Computed values

Hf(NMe2)4 adsorbed on GaN(10-10), with one OH on each top Ga and one H on each top N, coverage 1.01 per nm², reacted: split into HfC6H18N3 (on O) and C2H7N (with H from the surface, unbound), 1 Hf-N bond opened / ωB97M-V//r²SCAN+rVV10 (remark: not checked against measurements; other products may be lower) / reactive adsorption energy from the gas (negative if exothermic) -2.57 eV